Computed values

Q: What does RPBE//rev-vdW-DF2 give for SiH3I* → SiH3* + I* on the Ni/Si-terminated NiSi(010) surface (lattice parameters b < a < c) (remark: it probably has a faster way to split)?
A: The reaction barrier measured from the adsorbed reactant is 0.05 eV and the transition-state energy referenced to the vapor-phase reactant is -0.19 eV.

Q: What does RPBE//rev-vdW-DF2 give for the AlBrCl2* → AlCl2* + Br* step on Al-terminated D0₂₃-ZrAl3(110)?
A: The reaction barrier measured from the adsorbed reactant is 0.06 eV and the transition-state energy referenced to the vapor-phase reactant is -1.33 eV.

Task: estimate the r2SCAN+rVV10//rev-vdW-DF2 result for the splitting of surface-bound SiH2Cl2 into adsorbed SiHCl2 and one hydrogen adatom on the silicon-terminated (112) face of tetragonal WSi2 precovered with 14.5 oxygen atoms per square nanometer (lateral cell area: 1.24 nm²) (remark: the same calculation in rev-vdW-DF2 missed its lab check on clean surfaces' barriers; the surface itself rearranges; it may split as it lands; the layer has a lower arrangement that the search missed; the barrier may be too high, as the path starts above the reactants' lowest state; the layer rearranges into a higher form than its reference, and a lower one may exist; may include a further rebuilding of the surface).
Answer: reaction barrier measured from the adsorbed reactant 2.82 eV

Q: What does RPBE//rev-vdW-DF2 give for the dissociation of Ru(acac)3* into Ru(acac)2* and acac* on Ru(0001) with 15.7 preadsorbed Zn atoms per nm² (1.59 nm² cell, acac: acetylacetonate) (remark: DFT didn't follow the whole path; the reactant is unbound in this method, so this means little)?
A: The reaction barrier measured from the adsorbed reactant is 2.62 eV.

Task: estimate the r2SCAN+rVV10//rev-vdW-DF2 result for the reaction MoCp(CO)2(NO)* → MoCp(CO)2* + NO* on Mo(111) (remark: the same calculation in rev-vdW-DF2 missed its lab check; an adsorbate's ring lies on the surface, and has nearly left its metal; it probably has a faster way to split).
Answer: reaction barrier measured from the adsorbed reactant 0.16 eV

Task: estimate the r2SCAN+rVV10//rev-vdW-DF2 result for the reaction Rh(acac)(cod)* → Rh(cyclo[CH2CH2CHCHCH2CHCHCH])(acac)* + H* on Rh(100) (acac: acetylacetonate, cod: 1,5-cyclooctadiene) (remark: the same calculation in rev-vdW-DF2 missed its lab check).
Answer: reaction barrier measured from the adsorbed reactant 0.47 eV and transition-state energy referenced to the vapor-phase reactant -3.53 eV

Task: estimate the RPBE//rev-vdW-DF2 result for the reaction Ir(EtCp)(CO)2* → Ir(CO)2* + (EtCp)* on Ir(111) precovered with 5.6 CO per nm² (lateral cell area: 1.61 nm²) (remark: the reactant is unbound in this method, so this means little).
Answer: reaction barrier measured from the adsorbed reactant 0.71 eV

Task: estimate the optB88-vdW//rev-vdW-DF2 result for the reaction Si3H8* → SiH3SiHSiH3* + H* on Si-terminated Mo3Si(110) precovered with 3.7 PF3 per nm² (1.35 nm² cell) (remark: the same calculation in rev-vdW-DF2 missed its lab check on clean surfaces' barriers; the layer rearranges into a higher form than its reference, and a lower one may exist; the barrier may be too high, as the path starts above the reactants' lowest state).
Answer: reaction barrier measured from the adsorbed reactant 0.93 eV and transition-state energy relative to the separately adsorbed products 1.12 eV

Task: estimate the RPBE//rev-vdW-DF2 result for the reaction Si2Cl6* → 2 SiCl3* on Si-terminated PtSi(011) (axes b < a < c) precovered with 3.8 CH2CHCH2 per nm² (lateral cell area: 1.58 nm²) (remark: the barrier may be too low, as DFT didn't follow the whole path; DFT didn't follow the whole path; the reactant is unbound in this method, so this means little).
Answer: reaction barrier measured from the adsorbed reactant 1.69 eV

Q: What does RPBE//rev-vdW-DF2 give for the reaction Cu(hfac)2* → Cu(CF3C(O)CC(CF3)O)(hfac)* + H* on Al-terminated θ-CuAl2(001) precovered with 10.9 H per nm² (1.83 nm² cell, hfac: hexafluoroacetylacetonate) (remark: the surface itself rearranges; the layer rearranges into a higher form than its reference, and a lower one may exist; it may split as it lands; the barrier may be too high, as the path starts above the reactants' lowest state; a lower path, on which other bonds change too, may exist; further bonds break past the saddle)?
A: The reaction barrier measured from the adsorbed reactant is 3.39 eV.

Task: estimate the rev-vdW-DF2 result for the reaction Hf(CH3O)(MeCp)2(CH2)* → Hf(CH3O)(MeCp)2* + CH2* on Hf/N-terminated HfN(100) (remark: this method missed its lab check; only an estimate, as no saddle converged).
Answer: reaction barrier measured from the adsorbed reactant 1.47 eV

Q: What does rev-vdW-DF2 give for the reaction (Cp)* → cyclo[CCHCHCHCH]* + H* on Mo/N-terminated β-Mo2N(001) (remark: this method missed its lab check)?
A: The reaction barrier measured from the adsorbed reactant is 0.61 eV.

Q: What does RPBE//rev-vdW-DF2 give for SiBr3CH3(ads) → SiBr2CH3(ads) + Br(ads) on hexagonal MoSi2(10-11) (Si termination) (remark: the surface itself rearranges; the reactant is unbound in this method, so this means little)?
A: The reaction barrier measured from the adsorbed reactant is 1.10 eV.

Task: estimate the r2SCAN+rVV10//rev-vdW-DF2 result for the reaction Si2Cl6* → 2 SiCl3* on Ni-terminated δ-Ni2Si(100) (axes b < a < c) precovered with 13.4 Si per nm² (lateral cell area: 1.05 nm²) (remark: the same calculation in rev-vdW-DF2 missed its lab check on clean surfaces' barriers; a lower path, on which other bonds change too, may exist; only an estimate, as no saddle converged).
Answer: reaction barrier measured from the adsorbed reactant 0.93 eV and transition-state energy referenced to the vapor-phase reactant 0.32 eV

Q: What does RPBE//rev-vdW-DF2 give for the reaction Ti(CH3)2Cp2* → Ti(CH2)(CH3)Cp2* + H* on Si-terminated C54-TiSi2(111) precovered with 8.8 Si per nm² (lateral cell area: 1.82 nm²) (remark: a pose with a barely broken bond is lower; an adsorbed state may be short-lived; the search may have missed a lower arrangement of the layer; only an estimate, as no saddle converged; the reactant is unbound in this method, so this means little)?
A: The reaction barrier measured from the adsorbed reactant is 0.78 eV.

Task: estimate the rev-vdW-DF2 result for the reaction Hf(N(CH3)2)* → Hf(CH3NCH2)* + H* on Si-terminated HfSi(210) (axes b < c < a) (remark: this method missed its lab check; the barrier may be too low, as DFT didn't follow the whole path).
Answer: reaction barrier measured from the adsorbed reactant 0.85 eV